DFT results

GeSeS in P21/c, scheme: MBD-FI, parts: layers
functional: HSE06+TS (on r2SCAN+rVV10's structures)
E_exf (HSE06+TS): 13.7 meV/Å^2

trigonal AlTe₃ in P3̄m1, no. 164, scheme: MBD-FI, parts: layers
functional: HSE06+TS (on r2SCAN+D4's structures)
E_exf (HSE06+TS): 17.6 meV/Å^2

V2W3O14 in P1, scheme: MBD-FI, parts: layers
functional: HSE06+TS (on r2SCAN+D4's structures)
E_exf (HSE06+TS): 34.0 meV/Å^2

triclinic Mn₃(SeO₃)₄ in P1̄, no. 2, scheme: MBD-FI, parts: layers
functional: HSE06+TS (on r2SCAN+U+rVV10's structures)
E_exf (HSE06+TS): 21.4 meV/Å^2